Computed values

Rh$_3$TiHf$_2$(101) in P4/mmm, tetragonal, film thickness 8.8 Å | optB88-vdW | work function Φ 4.21 eV
Ru2Co in P-3m1, (0001) surface, 18.9 Å film | LDA (remark: doubtful) | surface energy per unit area 2.95 J m-2
Cs2SrSn2Se4 in C2/m | PBEsol+D3(BJ) | effective mass of electrons 0.32 m_0
ZnIr$_2$Fe in P4/mmm, tetragonal | MS-B86bl | DOS near E$_F$ (about ±0.4 eV) 0.735 states/eV per atom | highest spin magnetic moment among all atomic sites 2.624 Bohr magnetons
SnAgSc in P6$_3$mc, hexagonal | PBEsol | E$_{form}$ -0.54 eV atom⁻¹
NbPt6Ni2, (100) film, about 11 Å thick (on the ordered crystal's own axes) | PBEsol | a-axis lattice constant 3.826 angstrom | length of lattice vector b 6.101 angstrom | mean nearest-neighbour distance 2.604 angstrom | thickness between the outermost atoms 9.882 angstrom
RhSrPF in P4/nmm, tetragonal | r2SCAN | DOS near E$_F$ (about ±0.4 eV) 0.423 states/eV per atom
FeMn$_3$Si$_4$ in R3, rhombohedral, neutral vacant Si site ($\mathrm{Va_{Si}}$) (next to 1 Fe, 6 Mn and 6 Si), 32-atom host supercell | rSCAN | DOS near E$_F$ (about ±0.4 eV) 0.416 states/eV per atom | spin polarization near the Fermi level -39.95 % | total magnetization of the cell 32.76 Bohr magnetons | highest spin magnetic moment among all atomic sites 2.738 Bohr magnetons
RhTiAs in Pnma, orthorhombic, Mn incorporated on the Ti sublattice ($\mathrm{Mn_{Ti}}$), 1/8 substitution | r2SCAN | substitution energy 1.67 eV
Au$_5$Hf in C2/m, monoclinic, neutral vacant Au site ($\mathrm{Va_{Au}}$) (site 2 of 3), 36-atom host supercell | r2SCAN | average nearest-neighbor outward relaxation at the defect site -0.070 angstrom | largest atomic shift in the host crystal 0.143 angstrom
Sc$_6$C$_2$Bi$_3$(101) in I4/mmm, tetragonal, film thickness 4.3 Å | PBEsol | work function Φ 3.10 eV
Cu$_3$Ag$_5$ in R-3m, rhombohedral | vdW-DF2 | DOS near E$_F$ (about ±0.4 eV) 0.284 states/eV per atom
GaIn$_2$Ti$_9$N$_3$ in P-3m1, trigonal | SevenNet-0 (machine-learned potential) | bulk modulus 152 GPa
Pt$_4$Mo(100) in I4/m, tetragonal, film thickness 9.3 Å | r2SCAN | mean nearest-neighbour distance 2.672 angstrom | separation of the film's two opposite outermost atomic planes 8.425 angstrom | smallest interatomic separation 2.639 angstrom
ZrTa3Nb4 in P4/mmm, Na substituting for Zr, 1 in 4 | r2SCAN (remark: doubtful) | substitution energy 2.61 eV
Nb2Sn3S7Se3 in Cm | rev-vdW-DF2 | DOS near E$_F$ (about ±0.4 eV) 0.240 states/eV per atom
SnZn$_2$Mg$_3$(110) in P4/mmm, tetragonal, film thickness 7.0 Å | r2SCAN | DOS near E$_F$ (about ±0.2 eV) 0.349 states/eV per atom
Al$_3$Au$_3$Se$_5$S in Cm, monoclinic | HSE06 | calculated bandgap energy 2.02 eV
LuHCl, neutral Cl vacancy in a sheet, 24-atom cell | optB88-vdW (remark: doubtful) | work function Φ 3.90 eV
Cs2Ga2As2O in C2/m | r2SCAN (remark: doubtful) | hole conductivity effective mass (directional harmonic mean) 1.580 m_0
Cu$_2$Pd$_3$V in P4/mmm, tetragonal | r2SCAN+SOC | DOS near E$_F$ (about ±0.2 eV) 0.759 states/eV per atom
tetragonal Hf4Co2CuRh in P4/mmm | PET-OMat-S (machine-learned potential) | cell volume per atom 16.4 A^3/atom
Hg2AsCl2 in C2/m, neutral Hg vacancy (next to 1 As and 1 Cl), 40-atom cell | r2SCAN | average nearest-neighbor outward relaxation at the defect site 0.049 angstrom | largest atomic shift in the host crystal 0.693 angstrom
CaGaAlS4 in Cmcm, neutral S interstitial, 56-atom cell | PBEsol | largest atomic shift in the host crystal 0.927 angstrom
zinc-blende cadmium selenide in F-43m, cubic, Ge incorporated on the Cd sublattice ($\mathrm{Ge_{Cd}}$), 1/16 substitution | sX-LDA | calculated maximum gap around the Fermi energy 0.958 eV | calculated electronic gap between occupied and empty levels 0.958 eV [experiment: undoped CdSe (zincblende, F-43m): band gap = 1.67 eV]
Au$_3$V in I4/mmm, tetragonal, Ni incorporated on the Au sublattice ($\mathrm{Ni_{Au}}$) (site 1 of 2), 1/24 substitution | r2SCAN | DOS near E$_F$ (about ±0.4 eV) 0.699 states/eV per atom | spin polarization near the Fermi level -1.60 % | total magnetization of the cell 0.316 Bohr magnetons | highest spin magnetic moment among all atomic sites 2.582 Bohr magnetons
Tc$_2$Ca$_2$Sr$_3$BaO$_{12}$ in P-4, tetragonal | HSE06 (remark: doubtful: it includes the strain energy of another functional's geometry) | mixing energy relative to Ba$_2$CaTcO$_6$ and Sr$_2$CaTcO$_6$ in the I4/m structure 5.200 meV per atom
Al$_9$Fe$_2$Ba in P6/mmm, hexagonal, Pt incorporated on the Fe sublattice ($\mathrm{Pt_{Fe}}$), 1/4 substitution | HSE06 | substitution energy -3.57 eV
VNbO$_5$ in Pnma, orthorhombic, Bi incorporated on the Nb sublattice ($\mathrm{Bi_{Nb}}$), 1/4 substitution | mTASK | calculated maximum gap around the Fermi energy 2.265 eV | calculated electronic gap between occupied and empty levels 2.265 eV
Al$_6$PtSr in P4/mmm, tetragonal | LDA (remark: doubtful) | DOS near E$_F$ (about ±0.4 eV) 0.280 states/eV per atom
CdIn$_2$GeSe$_4$ in I-42m, tetragonal | r2SCAN+rVV10 | E$_{form}$ -0.42 eV atom⁻¹
InAu$_6$ in P4/mmm, tetragonal, Pb incorporated on the In sublattice ($\mathrm{Pb_{In}}$), 1/4 substitution | HISS | DOS near E$_F$ (about ±0.4 eV) 0.267 states/eV per atom